Computed values

Compound; Space group; System; Theory; Remark; Energy of formation [eV]
TaMo7; P4/mmm, tetragonal; neutral Mo vacancy (site 3 of 4), Ta-rich limit, 32-atom supercell; HSE06; doubtful: it includes the strain energy of another functional's geometry; 4.28
In2SnBr2I2; P-1, triclinic; neutral Sn on the In site, relative to the pure elements, supercell of 35 atoms; HSE06; doubtful: it includes the strain energy of another functional's geometry; 1.54
Pd7GaAs2; I4/mmm, tetragonal; neutral As vacancy, relative to the pure elements, supercell of 30 atoms; PBEsol; -; 2.27
ordered Hf0.5Zr0.5Se1.5Te0.5; C2/m, monoclinic; neutral Zr on the Hf site, relative to the pure elements, supercell of 36 atoms; rVV10; -; -0.16
ordered Sn0.1875Ge0.8125; Cm, monoclinic; neutral Ge vacancy (site 7 of 13), Sn-rich limit, 48-atom supercell; PBEsol; doubtful: a label or description may not fit the structure that was computed; 1.80
Ta3TiC2Sn2; P3m1, trigonal; neutral C vacancy (next to 6 Ta), relative to the pure elements, supercell of 32 atoms; PBEsol; -; 2.03
ordered TiCl1.5Br1.5; P-62m, hexagonal; neutral Br vacancy, relative to the pure elements, supercell of 24 atoms; r2SCAN+D3(BJ); -; 3.28
Ti4N; Cmmm, orthorhombic; neutral Ti vacancy (15-fold site), Ti-rich limit, 30-atom supercell; PBEsol; -; 4.03
ordered Sn0.5Ge0.5; P21, monoclinic; neutral Sn vacancy (site 3 of 3), Sn-rich limit, 24-atom supercell; PBEsol; -; 1.74
Li5AlS4; P21/m, monoclinic; neutral Al interstitial, relative to the pure elements, supercell of 40 atoms; PBEsol; -; 4.31
VWGeSi3; Amm2, orthorhombic; neutral Ge vacancy, relative to the pure elements, supercell of 36 atoms; r2SCAN; -; 2.22
Hf2Pt9Sb; P4/mmm; neutral Pt vacancy (site 1 of 4), 24-atom cell, from the pure elements; LDA; doubtful: it includes the strain energy of another functional's geometry; 1.00
Ca2Rh3CuSb4; P-4m2, tetragonal; neutral H at an interstitial site, relative to the pure elements, supercell of 30 atoms; r2SCAN; -; 0.21
TlCdCrCl6; P312, trigonal; neutral Cd on the Cl site, relative to the pure elements, supercell of 27 atoms; PBEsol; -; 2.89
ordered ZnS0.5Se0.25Te0.25; P3m1, trigonal; neutral Zn vacancy (site 1 of 8), relative to the pure elements, supercell of 48 atoms; r2SCAN; -; 2.33
ordered Cs1.5Rb0.5AgBi; Pm, monoclinic; neutral Bi vacancy (site 2 of 2), relative to the pure elements, supercell of 32 atoms; PET-OMat-S (machine-learned potential); -; 1.93